DFT results

With transition-state theory on rev-vdW-DF2//r²SCAN+rVV10, we obtain for the etch step (*Ge)2(*GeF)GeF + H2O(g) → (*Ge)2GeF(OH) + *GeHF (H2O breaking the Ge-Ge dimer bond) on Ge(100)-(2×1), with one F on each dimer atom (1.28 nm² cell) (remark: r2SCAN+rVV10 missed its lab check on barriers) a log₁₀[r(1 Torr, 25 °C)/s⁻¹] for reaction from the gas phase (r per free site) of 1.7, a log₁₀[r(1 Torr, 250 °C)/s⁻¹] for reaction from the gas phase (r per free site) of 1.8, a log₁₀[r(1 Torr, 600 °C)/s⁻¹] for reaction from the gas phase (r per free site) of 2.1, a base-10 logarithm of the first-order rate constant in s⁻¹ for reaction of the adsorbed reactant at 25 °C of 2.4, a base-10 logarithm of the first-order rate constant in s⁻¹ for reaction of the adsorbed reactant at 250 °C of 6.6 and a base-10 logarithm of the first-order rate constant in s⁻¹ for reaction of the adsorbed reactant at 600 °C of 8.9.

Calculations on the ligand transfer O* + CF4 → O-CF3* + F*, which hands F to a top Ti atom (originally bonded to 5 O) on bare anatase TiO2(101) (1.55 nm² cell) with transition-state theory on HSE06-D3(BJ)//r²SCAN+rVV10 (remark: not checked against measurements) yield a log10 of the rate of passing over the activation barrier in s⁻¹ per available site, gas reactant at 1 Torr, 150 °C of -27.0, a log10 of the rate of passing over the activation barrier in s⁻¹ per available site, gas reactant at 1 Torr, 250 °C of -21.4, a log10 of the rate of passing over the activation barrier in s⁻¹ per available site, gas reactant at 1 Torr, 350 °C of -17.5, a log10 of the first-order rate constant in s⁻¹ for reaction of the adsorbed reactant at 150 °C of -19.0, a log10 of the first-order rate constant in s⁻¹ for reaction of the adsorbed reactant at 250 °C of -13.0 and a log10 of the first-order rate constant in s⁻¹ for reaction of the adsorbed reactant at 350 °C of -9.0.

With transition-state theory on HSE06-D3(BJ)//r²SCAN+rVV10, we obtain for the etch step SF6(g) → 2 F (each on 1 Si) + SF4 (on 1 Ge), where the SF4 is held only through its F, with no bond from its S to the surface (SF6 breaking its S-F bond) on bare Si0.5Ge0.5(100) with buckled dimers (p(2×2)) (in-plane cell area of 1.22 nm²) (remark: not checked against measurements; one random arrangement of the alloy) a log₁₀[r(1 Torr, 25 °C)/s⁻¹] for reaction from the gas phase (r per free site) of -5.0, a log₁₀[r(1 Torr, 250 °C)/s⁻¹] for reaction from the gas phase (r per free site) of -1.5, a log₁₀[r(1 Torr, 600 °C)/s⁻¹] for reaction from the gas phase (r per free site) of 0.6, a base-10 logarithm of the first-order rate constant in s⁻¹ for reaction of the adsorbed reactant at 25 °C of 1.2, a base-10 logarithm of the first-order rate constant in s⁻¹ for reaction of the adsorbed reactant at 250 °C of 6.3 and a base-10 logarithm of the first-order rate constant in s⁻¹ for reaction of the adsorbed reactant at 600 °C of 9.0.

Calculations on the etch step (*Si)3Si(OH) + HF(g) → (*Si)2SiF(OH) + *SiH (HF breaking the Si-Si back bond) on Si(111), with one OH on each top Si atom (1.15 nm² cell) with transition-state theory on r²SCAN+rVV10 (remark: this method missed its lab check on barriers) yield a log₁₀[r(1 Torr, 250 °C)/s⁻¹] for reaction from the gas phase (r per free site) of -5.9, a log₁₀[r(1 Torr, 600 °C)/s⁻¹] for reaction from the gas phase (r per free site) of -2.4, a base-10 logarithm of the first-order rate constant in s⁻¹ for reaction of the adsorbed reactant at 25 °C of -14.8, a base-10 logarithm of the first-order rate constant in s⁻¹ for reaction of the adsorbed reactant at 250 °C of -2.9 and a base-10 logarithm of the first-order rate constant in s⁻¹ for reaction of the adsorbed reactant at 600 °C of 3.5.

Calculations on the reaction GeH4(g) + H* → GeH3* + H2(g) (exchange with a surface group; the molecule's H atom bonds to the surface group's H atom, and the rest of the molecule stays on the surface) at a surface N adatom on H-covered InN(0001)-2×2 with N adatoms (1.30 nm² cell) with transition-state theory on rev-vdW-DF2//r²SCAN+rVV10 (remark: not checked against measurements) yield a log10 of the gas-surface reaction rate in s⁻¹ per free site at a reactant gas pressure of 1 Torr and 400 °C of -7.1, a log10 of the gas-surface reaction rate in s⁻¹ per free site at a reactant gas pressure of 1 Torr and 550 °C of -5.2, a log10 of the gas-surface reaction rate in s⁻¹ per free site at a reactant gas pressure of 1 Torr and 700 °C of -3.9, a log₁₀ of the first-order rate constant for reaction from the adsorbed state, in s⁻¹, at 400 °C of 0.0 and a log₁₀ of the first-order rate constant for reaction from the adsorbed state, in s⁻¹, at 550 °C of 2.1.

Calculations on the reaction AsH3(g) + Cl* → AsH2* + HCl(g) (exchange with a surface group; the two bonds swap partners) at a surface Sn atom next to Ge on chlorine-terminated Ge(001)-2×1 surface (surface supercell of 2.56 nm²) with transition-state theory on rev-vdW-DF2//r²SCAN+rVV10 (remark: not checked against measurements) yield a log10 of the gas-surface reaction rate in s⁻¹ per free site at a reactant gas pressure of 1 Torr and 300 °C of -3.4, a log10 of the gas-surface reaction rate in s⁻¹ per free site at a reactant gas pressure of 1 Torr and 400 °C of -2.5 and a log10 of the gas-surface reaction rate in s⁻¹ per free site at a reactant gas pressure of 1 Torr and 500 °C of -1.9.

With transition-state theory on HSE06-D3(BJ)//r²SCAN+rVV10, we obtain for the etch step CHF3(g) → CF2 (near the surface, with no covalent bond to it) + F (on 2 Zr) + H (on 1 O) (CHF3 breaking its C-F bond) on bare monoclinic ZrO2(001) (1.07 nm² cell) (remark: not checked against measurements; other bonds change too; the surface is metastable, as it has a lower form) a log10 of the rate of passing over the activation barrier in s⁻¹ per available site, gas reactant at 1 Torr, 25 °C of -3.1, a log10 of the rate of passing over the activation barrier in s⁻¹ per available site, gas reactant at 1 Torr, 250 °C of -1.1, a log10 of the rate of passing over the activation barrier in s⁻¹ per available site, gas reactant at 1 Torr, 600 °C of 0.3, a log10 of the first-order rate constant in s⁻¹ for reaction of the adsorbed reactant at 25 °C of 0.4, a log10 of the first-order rate constant in s⁻¹ for reaction of the adsorbed reactant at 250 °C of 5.6 and a log10 of the first-order rate constant in s⁻¹ for reaction of the adsorbed reactant at 600 °C of 8.4.

With transition-state theory on HSE06-D3(BJ)//r²SCAN+rVV10, we obtain for the ligand transfer F* + SiCl2(CH3)2 → Cl* + SiFCl(CH3)2, which hands Cl to a top Si atom (originally bonded to 3 N and 1 F) on β-Si3N4(0001) with F and NH coverages of 6.0 and 6.0 nm⁻², respectively (cell area 1.50 nm²) (remark: r2SCAN+rVV10 missed its lab check on barriers) a log10 of the rate of passing over the activation barrier in s⁻¹ per available site, gas reactant at 1 Torr, 150 °C of -21.5, a log10 of the rate of passing over the activation barrier in s⁻¹ per available site, gas reactant at 1 Torr, 250 °C of -17.4, a log10 of the rate of passing over the activation barrier in s⁻¹ per available site, gas reactant at 1 Torr, 350 °C of -14.6, a log10 of the first-order rate constant in s⁻¹ for reaction of the adsorbed reactant at 150 °C of -15.0, a log10 of the first-order rate constant in s⁻¹ for reaction of the adsorbed reactant at 250 °C of -10.0 and a log10 of the first-order rate constant in s⁻¹ for reaction of the adsorbed reactant at 350 °C of -6.6.

Calculations on the ligand transfer F* + CCl4 → Cl* + CFCl3, which hands Cl to the added Al atom (originally bonded to 5 F) on α-AlF3(01-12) with one extra AlF3 formula unit (cell area 1.92 nm²) with transition-state theory on HSE06-D3(BJ)//r²SCAN+rVV10 (remark: r2SCAN+rVV10 missed its lab check on barriers; a higher saddle may lie on the way; the barrier may be largely the molecule's release from another site) yield a log10 of the rate of passing over the activation barrier in s⁻¹ per available site, gas reactant at 1 Torr, 150 °C of -8.6, a log10 of the rate of passing over the activation barrier in s⁻¹ per available site, gas reactant at 1 Torr, 250 °C of -6.6, a log10 of the rate of passing over the activation barrier in s⁻¹ per available site, gas reactant at 1 Torr, 350 °C of -5.1, a log10 of the first-order rate constant in s⁻¹ for reaction of the adsorbed reactant at 150 °C of -3.8, a log10 of the first-order rate constant in s⁻¹ for reaction of the adsorbed reactant at 250 °C of -0.6 and a log10 of the first-order rate constant in s⁻¹ for reaction of the adsorbed reactant at 350 °C of 1.7.

Calculations on the etch step (*C)2(*CH)CH + CF3(g) → (*C)2(*CH)C• + CHF3(g) (CF3• taking H) on diamond(100)-(2×1), with one H on each dimer atom (1.01 nm² cell) with transition-state theory on r²SCAN+rVV10 (remark: this method missed its lab check on barriers; semilocal DFT tends to lower or remove radicals' barriers) yield a log₁₀[r(1 Torr, 25 °C)/s⁻¹] for reaction from the gas phase (r per free site) of 3.1, a log₁₀[r(1 Torr, 250 °C)/s⁻¹] for reaction from the gas phase (r per free site) of 2.9, a log₁₀[r(1 Torr, 600 °C)/s⁻¹] for reaction from the gas phase (r per free site) of 3.1, a base-10 logarithm of the first-order rate constant in s⁻¹ for reaction of the adsorbed reactant at 25 °C of 10.8 and a base-10 logarithm of the first-order rate constant in s⁻¹ for reaction of the adsorbed reactant at 250 °C of 11.5.

With transition-state theory on RPBE//r²SCAN+rVV10, we obtain for the reaction H2(g) + C2H5* → H* + C2H6(g) (exchange with a surface group; the molecule's H atom bonds to the surface group's C atom, and the rest of the molecule stays on the surface) at a surface Al atom on otherwise H-covered AlN(0001) (H on three top atoms in four, a neighbouring Al bears H, 1.00 nm² cell) (remark: not checked against measurements; a higher saddle may lie on the way) a log10 of the gas-surface reaction rate in s⁻¹ per free site at a reactant gas pressure of 1 Torr and 1100 °C of 1.8, a log10 of the gas-surface reaction rate in s⁻¹ per free site at a reactant gas pressure of 1 Torr and 1350 °C of 2.2 and a log10 of the gas-surface reaction rate in s⁻¹ per free site at a reactant gas pressure of 1 Torr and 1600 °C of 2.5.

With transition-state theory on r²SCAN+rVV10, we obtain for the reaction O-SnCl3* + H2O → O-SnCl2(OH)* + HCl (co-reactant's ligand exchange; following O-H* + SnCl4 → O-SnCl3* + HCl; the grafted Sn is bonded to one O and one OH of the surface) on hydroxylated wurtzite ZnO(0001) surface with a bridging OH density of 5.6 nm⁻² (surface supercell of 1.08 nm²) (remark: this method missed its lab check on barriers; a higher saddle may lie on the way; the barrier may be largely the molecule's release from another site; the polar slab has an unscreened field; the products lie above the transition state; the saddle may be that of another motion) a log10 of the gas-surface reaction rate in s⁻¹ per free site at a reactant gas pressure of 1 Torr and 400 °C of 1.3, a log₁₀ of the first-order rate constant for reaction from the adsorbed state, in s⁻¹, at 100 °C of -6.1, a log₁₀ of the first-order rate constant for reaction from the adsorbed state, in s⁻¹, at 200 °C of -1.9, a log₁₀ of the first-order rate constant for reaction from the adsorbed state, in s⁻¹, at 300 °C of 0.9 and a log₁₀ of the first-order rate constant for reaction from the adsorbed state, in s⁻¹, at 400 °C of 2.9.